At the r2SCAN level, a carbon substitutional on oxygen (C_O) in monoclinic hafnium oxide [P2₁/c] (O site type: 3 × Hf at mean 2.08 Å, spin polarization 1 μB at q = +5 and 0 μB at q = +4) (remark: it has rearranged away from the named sites; one charge is never the lowest (negative U); one vibration describes it poorly; such values missed their lab check) shows an effective phonon energy ħΩ in charge state +5, along the +5/+4 configuration coordinate of 38 meV, a Huang-Rhys parameter for charge state +4, from the relaxed geometry of charge state +5 of 66 and an effective phonon energy ħΩ in charge state +4, along the +5/+4 configuration coordinate of 42 meV.